Simulation summary

With DFT (PBEsol), we obtain for a (100)-oriented tetragonal Sc5SbTe4 surface (I4/m) (film 9.2 angstroms in thickness) a surface energy of 0.66 J m-2.
With DFT (r2SCAN), we obtain for a (001)-oriented tetragonal TaTiGe surface (I4/mmm) (film 14.1 angstroms in thickness) a surface energy of 1.51 J m-2.
Calculations on a (100)-oriented tetragonal Mo3WNb surface (I4mm) (film 9.5 angstroms in thickness) with hybrid DFT (HSE06) (remark: doubtful: it includes the strain energy of another functional's geometry) yield a surface energy of 3.82 J m-2.
With hybrid DFT (HSE06), we obtain for a (001)-oriented monoclinic Pd2Co surface (C2/m) (film 11.9 angstroms in thickness) (remark: doubtful: it includes the strain energy of another functional's geometry) a surface energy of 1.03 J m-2.
With DFT (PBEsol), we obtain for a (100)-oriented tetragonal Zn4CdTe5 surface (I-4) (film 4.9 angstroms in thickness) a surface energy of 0.47 J m-2.
With DFT (r2SCAN), we obtain for the (10-10) surface of LiLaAg2P2 (P-3m1) (14.8 Å film) (remark: doubtful: it includes the strain energy of another functional's geometry) a surface energy of 1.21 J m-2.
Calculations on a (110)-oriented cubic RhNaRb2F6 surface (Fm-3m) (film 9.0 angstroms in thickness) with DFT (PBEsol) yield a surface energy of 0.45 J m-2.
Calculations on a (0001)-oriented rhombohedral Pt3Te2 surface (R32) (film 10.6 angstroms in thickness) with DFT (LDA) (remark: doubtful: it includes the strain energy of another functional's geometry) yield a surface energy of 1.20 J m-2.
With DFT (r2SCAN), we obtain for a (010)-oriented monoclinic RuP4 surface (film 11.6 angstroms in thickness) a surface energy of 1.89 J m-2.
With PET-OMat-S (machine-learned potential), we obtain for the (11-20) surface of TaMoSi2C4 (P3m1) (4.7 Å film) a surface energy of 1.94 J m-2.
Calculations on a (100)-oriented tetragonal CuMoTi6 surface (I4/mmm) (film 8.6 angstroms in thickness) with DFT (PBEsol) yield a surface energy of 1.96 J m-2.
With MACE-MPA-0 (machine-learned potential), we obtain for a (10-10)-oriented hexagonal AlNiSc surface (P-62m) (film 17.7 angstroms in thickness) a surface energy of 1.57 J m-2.
With MACE-MPA-0 (machine-learned potential), we obtain for a (001)-oriented monoclinic Al2Cu3Ag2 surface (C2/m) (film 13.8 angstroms in thickness) a surface energy of 0.93 J m-2.
Calculations on a (101)-oriented tetragonal La2Ca4As3O2 surface (I4/mmm) (film 13.3 angstroms in thickness) with DFT (LDA) (remark: doubtful: it includes the strain energy of another functional's geometry) yield a surface energy of 0.96 J m-2.
Calculations on a (100)-oriented tetragonal MoW surface (P4/nmm) (film 11.1 angstroms in thickness) with hybrid DFT (HSE06) (remark: doubtful: it includes the strain energy of another functional's geometry) yield a surface energy of 3.52 J m-2.
With EAM (force field), we obtain for the (10-11) surface of Ag4Cu (R-3m) (9.8 Å film) a surface energy of 1.08 J m-2.
With PET-MAD-S 1.6 (machine-learned potential), we obtain for a (010)-oriented monoclinic ThLi2K2S4 surface (C2/m) (film 4.1 angstroms in thickness) a surface energy of 0.52 J m-2.
Calculations on a (11-20)-oriented rhombohedral LaCa2N2 surface (R-3m) (film 7.4 angstroms in thickness) with PET-OMAD-S (machine-learned potential) yield a surface energy of 0.61 J m-2.
Calculations on a (100)-oriented monoclinic Zn2Hg2CdTe5 surface (C2) (film 10.0 angstroms in thickness) with AM05 (remark: doubtful: it includes the strain energy of another functional's geometry) yield a surface energy of 0.46 J m-2.
With HISS, we obtain for a (110)-oriented tetragonal La2O surface (P4/mmm) (film 7.7 angstroms in thickness) (remark: doubtful: it includes the strain energy of another functional's geometry) a surface energy of 0.63 J m-2.
With EAM (force field), we obtain for a (11-20)-oriented hexagonal CuAuZr surface (P-6m2) (film 6.7 angstroms in thickness) a surface energy of 1.33 J m-2.
Calculations on a (11-20)-oriented trigonal GaZn2Au2Sc surface (P-3m1) (film 8.9 angstroms in thickness) with DFT (r2SCAN) yield a surface energy of 1.01 J m-2.
With DFT (r2SCAN), we obtain for a (001)-oriented tetragonal Ir2Nb surface (I4_1/amd) (film 18.0 angstroms in thickness) a surface energy of 3.02 J m-2.
Calculations on a (11-20)-oriented rhombohedral CuCoO3 surface (R-3) (film 7.2 angstroms in thickness) with CHGNet 0.3.0 (machine-learned potential) yield a surface energy of 0.48 J m-2.
Calculations on the (010) surface of SrBiO2Cl (P21/m) (4.2 Å film) with DFT (r2SCAN) yield a surface energy of 0.49 J m-2.
Calculations on a (100)-oriented tetragonal ZnAgSrSi2 surface (I-4m2) (film 8.5 angstroms in thickness) with DFT (r2SCAN) yield a surface energy of 1.03 J m-2.
With r²SCAN+SOC, we obtain for a (101)-oriented tetragonal Zn4Sc5La surface (P4/mmm) (film 6.5 angstroms in thickness) (remark: doubtful: it includes the strain energy of another functional's geometry) a surface energy of 1.44 J m-2.
Calculations on the (010) surface of Co2Pt6Ni (Fmmm) (5.6 Å film) with MACE-MPA-0 (machine-learned potential) yield a surface energy of 1.61 J m-2.
Calculations on the (001) surface of AuHf (P4/nmm) (12.5 Å film) with DFT (r2SCAN) yield a surface energy of 2.53 J m-2.
With DFT (PBEsol), we obtain for the (100) surface of MgZr2As2 (P4/mbm) (14.6 Å film) a surface energy of 1.60 J m-2.
With HSE03+SOC, we obtain for a (100)-oriented tetragonal BiPt2Y2 surface (P4/mbm) (film 7.9 angstroms in thickness) (remark: doubtful: it includes the strain energy of another functional's geometry) a surface energy of 1.19 J m-2.
With HSEsol, we obtain for a (11-20)-oriented hexagonal CuAg3 surface (P-6m2) (film 5.6 angstroms in thickness) (remark: doubtful: it includes the strain energy of another functional's geometry) a surface energy of 1.16 J m-2.